First-principles data

## non-crystalline (SiO2)0.86(MgO)0.14
r²SCAN+rVV10 results
remark: a learned potential made the glass; this method failed its lab check; its conductivities tend to be low
Allen-Feldman thermal conductivity (600 K): 1.12 W/(m K)

## non-crystalline (TiO2)0.837(Ta2O5)0.163
r²SCAN+rVV10 results
remark: a learned potential made the glass; this method failed its lab check; its conductivities tend to be low
Allen-Feldman thermal conductivity (600 K): 1.16 W/(m K)